According to r2SCAN, hexagonal BaHgIn (space group P6_3/mmc) has a formation energy of -0.57 eV per atom. According to r2SCAN, monoclinic YScNiAl2 (space group C2/m) has a formation energy of -0.50 eV per atom. According to optB88-vdW, rhombohedral BiSbSi2Se6 (space group R3) has a formation energy of -0.37 eV per atom. According to r2SCAN, trigonal NpPt15Al4 (space group P3m1) has a formation energy of -0.68 eV per atom. According to r2SCAN+rVV10, tetragonal EuHgBi2 (space group I4/mmm) has a formation energy of -0.57 eV per atom. According to r2SCAN, cubic ZnCo2Se4 (space group Fd-3m) has a formation energy of -0.46 eV per atom. According to HSEsol, trigonal NaCuBe2As2 (space group P-3m1) has a formation energy of -0.27 eV per atom. At the r2SCAN level, VWPt2 (space group Pmm2) shows a formation energy of -0.43 eV per atom. At the r2SCAN level, Rb2CoI4 (space group P21/m) shows a formation energy of -1.14 eV per atom. In the lab, FeWO4 (P2/c) shows a formation enthalpy of -276 kcal/mol (298 K). According to r2SCAN+U, triclinic FeWO4 (space group P-1) has a formation energy of -1.98 eV per atom. At the PBE level, hexagonal ZrNiZn (space group P-62m) shows a formation energy of -0.45 eV per atom. At the r2SCAN level, tetragonal Li4SmTl4Pb (space group P4/m) shows a formation energy of -0.31 eV per atom. According to r2SCAN, scheelite-type LuVO4 (space group I4_1/a) has a formation energy of -3.23 eV per atom. According to r2SCAN+rVV10, monoclinic Cd(OH)Cl·H2O (space group Cm) has a formation energy of -1.18 eV per atom. At the r2SCANh level, cubic Li4GeO4 (space group P-43m) shows a formation energy of -2.02 eV per atom. At the HSE06 level, Ba4In2Ti2O11 (space group Fmm2) shows a formation energy of -2.69 eV per atom. In experiments on CdI2 (hexagonal), the formation enthalpy is -203.3 kJ/mol (298 K). At the r2SCAN+rVV10 level, CdI2 (space group R3m) shows a formation energy of -0.71 eV per atom. At the r2SCAN level, hexagonal Si5O7(BO3)2 (space group P-6) shows a formation energy of -2.87 eV per atom. At the r2SCAN level, TiW2Ni2Ir5 (space group Amm2) shows a formation energy of -0.38 eV per atom. In the lab, Ni2SiO4 (Fd-3m) shows a formation enthalpy of -328 kcal/mol, or -2.03 eV/atom (spinel, 298 K). At the r2SCAN+U level, cubic Ni2SiO4 (space group Fd-3m) shows a formation energy of -2.05 eV per atom. At the PBEsol level, trigonal Ti4CuP3 (space group P-31m) shows a formation energy of -0.93 eV per atom. According to r2SCAN+U, hexagonal FrMnF3 (space group P6_3/mmc) has a formation energy of -2.96 eV per atom. Measurements on TeF4 (P212121) find a formation enthalpy of -1032.2 kJ/mol (298 K). At the r2SCAN+rVV10 level, tetragonal TeF4 (space group I4_1/amd) shows a formation energy of -2.05 eV per atom. According to r2SCAN+D4, rhombohedral BiCdO3 (space group R3) has a formation energy of -1.22 eV per atom.